{"formula": "AlGa4AsSb4", "sg": "R3m", "case": "indium incorporated on the aluminum sublattice (InAl), 1 in 4", "xc": "DFT (r2SCAN)", "N(E) within ~0.4 eV of EF [states/eV per atom]": 0.046}
{"formula": "CrLaCl2F4", "sg": "I4/mmm", "xc": "optPBE-vdW", "remark": "doubtful", "directionally averaged hole effective mass (harmonic mean) [mₑ]": 5.101}
{"formula": "BiGaRbH", "sg": "P3m1", "xc": "SG4", "E_form [eV per atom]": -0.20}
{"formula": "Cs2LiMnH6", "sg": "P-3", "xc": "r2SCANh", "remark": "doubtful", "computed largest energy gap near the Fermi level [eV]": 2.054}
{"formula": "AlMo2C", "sg": "R3m", "case": "tantalum incorporated on the molybdenum sublattice (TaMo) (site 2 of 2), 1 in 14", "xc": "optB88-vdW", "remark": "doubtful: it includes the strain energy of another functional's geometry", "substitution energy E_sub [eV]": -0.85}
{"formula": "In3Pd2", "sg": "P-3m1", "case": "lead incorporated on the indium sublattice (PbIn) (6-fold site), 5.56% Pb", "xc": "hybrid DFT (HSE06)", "N(E) within ~0.4 eV of EF [states/eV per atom]": 0.239}
{"formula": "Ba2MgB2O6", "sg": "R-3m", "case": "Cd substituting for B, 1 in 8", "xc": "mTASK", "computed largest energy gap near the Fermi level [eV]": 5.203, "computed highest occupied to lowest unoccupied eigenvalue gap [eV]": 0.000}
{"formula": "ZnSnSSe", "case": "cadmium incorporated on the zinc sublattice (CdZn) in a sheet, 1 in 9", "xc": "AM05", "remark": "doubtful", "conduction band minimum below the vacuum level [eV]": 3.86}
{"formula": "sodalite-type tetracalcium trialuminate", "case": "iron incorporated on the aluminum sublattice (FeAl), 1 in 12", "xc": "hybrid DFT (HSE06)", "computed largest energy gap near the Fermi level [eV]": 5.098, "computed highest occupied to lowest unoccupied eigenvalue gap [eV]": 5.098, "net μ_spin per cell [μB]": 5, "max. atomic spin moment ms [μB]": 3.978}
{"formula": "SiSSe", "sg": "C2/m", "case": "bismuth incorporated on the silicon sublattice (BiSi), 1 in 12", "xc": "r2SCAN+D3(BJ)", "net μ_spin per cell [μB]": 1, "max. atomic spin moment ms [μB]": 0.227}
{"formula": "Ti2RuNiBi2", "sg": "I-42d", "xc": "HSE12", "computed bandgap [eV]": 0.79}
{"formula": "LuB2C", "sg": "Pbam", "case": "(1 0 0) facet, 13.3 Å film", "xc": "HISS", "N(E) within ~0.2 eV of EF [states/eV per atom]": 0.137}
{"formula": "Pd2B", "sg": "Pnnm", "case": "bismuth incorporated on the palladium sublattice (BiPd), 1 in 16", "xc": "TM", "N(E) within ~0.4 eV of EF [states/eV per atom]": 0.264}
{"formula": "Ga2InAu4", "sg": "R-3m", "xc": "hybrid DFT (HSE06)", "N(E) within ~0.2 eV of EF [states/eV per atom]": 0.334}
{"formula": "CoPdAg2F6", "sg": "P-1", "xc": "DFT-PBEsol", "Voigt–Reuss–Hill shear modulus [GPa]": 18.94, "polycrystalline Young's modulus (Hill) [GPa]": 51.93, "max. atomic spin moment ms [μB]": 2.635, "Poisson's ratio from the Hill-averaged bulk and shear moduli": 0.371, "longitudinal wave speed cL in a polycrystal [km/s]": 3.801, "polycrystalline transverse sound velocity [km/s]": 1.722}
{"formula": "Al2GaN3", "sg": "P4/nmm", "case": "phosphorus incorporated on the nitrogen sublattice (PN) (next to 5 Al and 1 Ga), 1 in 24", "xc": "MACE-MPA-0+D3(BJ) (machine-learned potential)", "substitution energy E_sub [eV]": 4.82}
{"formula": "Rh3Ti", "sg": "Pm-3m", "xc": "DFT (LDA)", "N(E) within ~0.4 eV of EF [states/eV per atom]": 0.868}
{"formula": "GaNbZr", "sg": "I4/mmm", "case": "(1 0 0) facet, 7.6 Å film", "xc": "DFT (r2SCAN)", "surface energy [J/m^2]": 2.22}
{"formula": "SnGe2", "sg": "C2/m", "xc": "EV93", "N(E) within ~0.2 eV of EF [states/eV per atom]": 0.013}
{"formula": "B5P3AsSb", "sg": "R3m", "case": "Si substituting for P (site 3 of 3), 1 in 12", "xc": "hybrid DFT (HSE06)", "substitution energy E_sub [eV]": 1.42}
{"formula": "Al4B2N2AsP3", "sg": "P1", "xc": "LAK", "remark": "doubtful: it includes the strain energy of another functional's geometry", "E_mix (ref. Al2BNP2 and Al2BNAs2, both Cm) [meV/atom]": -2.386}
{"formula": "Pt2VTa5", "sg": "P-4m2", "case": "copper incorporated on the platinum sublattice (Cu_Pt), 1 in 8", "xc": "DFT-PBEsol", "substitution energy E_sub [eV]": 1.94}
{"formula": "Zn4Ag3LiPd4Ba4", "sg": "R3m", "xc": "DFT-PBEsol", "E_form [eV per atom]": -0.38}
{"formula": "La5PSe4", "sg": "I4/mmm", "case": "(1 1 0) facet, 9.0 Å film", "xc": "DFT-PBEsol", "surface energy [J/m^2]": 0.59}